First-principles data

According to r²SCAN+rVV10, monoclinic Na2In2TeS3 (C2) has an energy above the convex hull of 64 meV atom⁻¹, an atomization energy per atom of 3.37 eV atom⁻¹, a theoretical density of 3.70 g/cm³ and an E_form (SOC) of -0.958 eV atom⁻¹. At the r2SCAN meta-GGA level, trigonal NiRh2In3 (P-3m1) shows an optical reflectivity R at 450 nm of 41 %, an optical reflectivity R at 550 nm of 44 %, an optical reflectivity R at 633 nm of 49 % and an optical reflectivity R at 650 nm of 49 %. At the r²SCAN+rVV10 level, monoclinic Pt2IrSe6 (C2/m) shows a modulus of rigidity of 15.2 GPa, a modulus of elasticity in tension of 41.7 GPa, a Poisson's ratio ν of 0.37, a theoretical density of 8.94 g/cm³, a bulk modulus of 47.6 GPa and an elastic anisotropy (universal index) of 22. At the r2SCAN meta-GGA level, orthorhombic Ba2Sr6Ca3 (Immm) shows an occupation n_5p per Ba atom of 6.0 and an occupied Ba 5p band center relative to the Fermi level of -14.49 eV. According to r2SCAN meta-GGA, monoclinic SrGaIrO5 (C2/c) (remark: elastically unstable) has a C46 of 34.7 GPa. According to r2SCAN meta-GGA, tetragonal SrPd2Si2 (I4/mmm) has a minimum Pd–Si interatomic distance of 2.48 Å and a minimum Sr–Pd interatomic distance of 3.29 Å. At the r2SCAN meta-GGA level, cubic Fr2EuAgF6 (Fm-3m) shows an electron DOS effective mass of 12 m₀, an electron effective density of states (Nc) at room temperature of 9.9e+20 per cm³, an energy separation to the next conduction band of the same spin of 3.24 eV, a hole effective mass of 2.2 m₀, a valence-band density-of-states effective mass of 3.6 m₀ and an effective density of states at the valence band edge at room temperature of 1.7e+20 per cm³. According to r2SCAN meta-GGA, monoclinic RhIrP6 (C2/m) has a bulk elastic modulus of 172 GPa. According to HSE06 hybrid DFT, tetragonal HfTiSnO6 (P42nm) has a calculated VBM–CBM gap of 3.7 eV. According to r2SCAN meta-GGA, monoclinic HfTi2Se4 (C2/m) has a K/G of 1.59, a longitudinal speed of sound of 4.27 km s⁻¹, a shear wave velocity of 2.50 km s⁻¹, a Debye-averaged speed of sound of 2.77 km s⁻¹, a ΘD of 299 K and a minimal lattice thermal conductivity (k_min) of 0.68 W m-1 K-1. According to r2SCAN meta-GGA, orthorhombic Ba4Pd3Zn (Pmm2) has an interband contribution to ε2 at 3 eV of 9.6 and an interband contribution to ε2 at 5 eV of 3.3. At the r2SCAN meta-GGA level, hexagonal Np2Sb (P63/mmc) shows an antimony electric field gradient (Vzz) of -19.7 ×10²¹ V/m², a quadrupole asymmetry parameter for antimony of 0.00, an absolute value of the nuclear quadrupole coupling constant of antimony of 259 MHz and a maximum antimony nuclear quadrupole resonance (NQR) frequency of 77.8 MHz. According to r2SCAN meta-GGA, tetragonal ZrRuAu2 (P4/mmm) has a density of states at the Fermi level of 0.16 per eV per atom. According to r2SCAN meta-GGA, KNpTiO5 (C2/c) has a formation energy per atom of -3.1 eV atom⁻¹. At the r2SCAN meta-GGA level, tetragonal Ti2VCuN (P4/mmm) shows an absolute value of the nuclear quadrupole coupling constant of vanadium of 12.0 MHz, a maximum vanadium nuclear quadrupole resonance (NQR) frequency of 2.57 MHz, a copper electric field gradient (Vzz) of -0.86 ×10²¹ V/m², a quadrupole asymmetry parameter for copper of 0.00, an absolute value of the nuclear quadrupole coupling constant of copper of 4.58 MHz and a maximum copper nuclear quadrupole resonance (NQR) frequency of 2.29 MHz. According to r2SCAN meta-GGA, tetragonal Ti2Pd3Ag (P4mm) has a minimum Ti–Pd interatomic distance of 2.62 Å and a minimum Pd–Ag interatomic distance of 2.78 Å.